Calculated properties

AuCoC$_{2}$Se$_{2}$ (#7) | PBE (remark: doubtful) | arithmetic mean of the Voigt and Reuss shear moduli 66.04 GPa | Hill-averaged Young's modulus 165.3 GPa | ν (Hill average) 0.252 | polycrystalline longitudinal sound velocity 4.755 km s⁻¹ | transverse elastic wave velocity in the polycrystal 2.739 km s⁻¹ | Debye temperature Θ$_{D}$ from the average sound velocity 377.8 K